Simulation summary

When CsTlCu2Br3Cl [#1] is calculated with r2SCAN, the a-axis lattice constant is 6.752 Å, the unit-cell parameter b is 7.046 Å, the lattice constant c is 7.181 Å, the density is 4.499 g cm⁻³, the average nearest-neighbour interatomic distance is 2.476 Å and the mean interatomic distance between copper and its 2 nearest neighbouring atoms is 2.223 Å.

When BaCoNiSb2 [#119] is calculated with PBEsol, the N(E) within ~0.2 eV of E_F is 0.953 states/eV per atom, the spin polarisation in the vicinity of the Fermi level is -34.25 % and the maximum local spin moment is 0.739 μB.

We ran PBEsol on AgTeO [#1] and found that its atomic volume is 19 Å³ per atom.

We ran PBEsol on GeHfO4 [#20] (remark: without LO-TO splitting) and found that its highest Γ-point phonon frequency is 1010 cm^-1.

When PbMnF6 [#148] is calculated with HSEsol, the total magnetic moment per atom is 0.4 μ_B/atom.

When GeC2O4 [#15] is calculated with HLE17 (remark: doubtful), the directionally averaged hole effective mass (harmonic mean) is 2.315 m_e.

We ran r2SCAN on Zr2NiAl [#25] and found that its formation energy from the elements is -0.3 eV per atom.

When LiYS2 [#164] is calculated with WC, the atomic volume is 20 Å³ per atom.

When Ag5Sn [P-62m] (+2% biaxial strain in the (0001) plane, other dimensions held) is calculated with r2SCAN, the min. optical phonon freq. at Γ (imag. as negative) is 59.77 cm^-1.

When Mo2Si [#140] is calculated with LDA, the atomic volume is 14 Å³ per atom.

When ordered In0.25Ga0.75P0.75Sb0.25 [#160] ((0001) in-plane biaxial strain of +1%) is calculated with LDA, the E_strain is 2.227 meV/atom and the average in-plane stress (tensile positive) is 1.521 GPa.

When Ga4AlAs5 [I-4m2] is calculated with EV93, the directionally averaged hole effective mass (harmonic mean) is 0.161 m_e.

We ran PBEsol on Mo2GaC MAX phase [#194] (remark: without LO-TO splitting) and found that its highest Γ-point phonon frequency is 634 cm^-1.

When Fe6Co3SiGe2 [#12] is calculated with r2SCAN, the N(E) within ~0.4 eV of E_F is 0.670 states/eV per atom, the spin polarisation in the vicinity of the Fermi level is -42.23 %, the maximum zone-centre vibrational frequency of the computational cell is 346.6 cm^-1, the maximum local spin moment is 2.856 μB and the ΔE_mix vs. P4/mmm Fe2CoGe and P4/mmm Fe2CoSi is 4.996 meV/atom.

We ran HSE06 on PbCd3TeSSe2 [#8] and found that its computed smallest direct gap is 2.391 eV.

When V2Ni [#69] is calculated with PBEsol, the computed energy gap is 0.0 eV.